Calculated properties

[HSE06@PBE] Cd₂SeTe (No. 156), neutral tellurium-on-selenium antisite defect, supercell of 36 atoms: theoretical widest gap in the density of states around EF = 0.984 eV, theoretical gap between the highest occupied and lowest unoccupied levels = 0.984 eV